Calculated properties

Bi2In4Ca [No. 12]
functional: HSE06
calculated energy band gap: 0.0 eV

Mg2SnRb2Te4 [No. 12]
functional: MS1
calculated minimum vertical band gap: 1.494 eV

PtTa [No. 63]
functional: LDA
average volume per atom: 16 Å^3/atom

ZrKCs2OH5 [No. 107], uniaxial strain ε = +1% along [100]
functional: PBEsol
total energy per atom referenced to zero strain: 0.188 meV/atom
applied uniaxial stress (σ > 0 for tension): 0.302 GPa

caesium hexafluoroantimonate [No. 225]
functional: PBEsol
E_f: -2.6 eV atom⁻¹

Ta2AlCo5 [C222], +2.4% uniaxial strain along [100]
functional: optB86b-vdW
DOS within ~0.2 eV of EF: 0.972 states/eV per atom
spin polarization P close to the Fermi level: -28.84 %
max. atomic spin moment ms: 0.937 μB

CuPtNb2 [No. 139]
functional: PBEsol
bulk elastic modulus: 215 GPa

VTa3 [No. 10]
functional: rMS-RPBEl
DOS within ~0.2 eV of EF: 1.498 states/eV per atom
average Fermi velocity: 3.632 10⁵ m/s